Simulation summary

| formula | space group | case | method | vacuum work function [eV] |
|---|---|---|---|---|
| RhAl8 | I4/mmm | (110) surface, 11.9 Å film | DFT-r2SCAN | 4.65 |
| VNbO<sub>4</sub> | Pbcn | (010) surface plane, film 17.2 angstroms in thickness | DFT-PBEsol | 4.39 |
| Au<sub>2</sub>Ag<sub>3</sub> | R-3m | (10-11) surface plane, film 9.9 angstroms in thickness | r2SCAN+SOC | 4.56 |
| TaWCr<sub>2</sub> | Fm-3m | (110) surface plane, film 8.6 angstroms in thickness | MGGAC | 4.90 |
| Sc<sub>2</sub>RuZn<sub>4</sub> | P4/nmm | (100) surface plane, film 13.4 angstroms in thickness | DFT-r2SCAN | 4.08 |
| LaPd<sub>2</sub>Sn<sub>2</sub> | C2/m | (010) surface plane, film 3.4 angstroms in thickness | DFT-r2SCAN | 4.00 |
| Sr<sub>3</sub>MgIn | Cmcm | (001) surface plane, film 11.5 angstroms in thickness | HISS | 2.85 |
| MnNi<sub>5</sub>Zn<sub>6</sub> | Immm | (001) surface plane, film 11.3 angstroms in thickness | DFT-r2SCAN | 4.47 |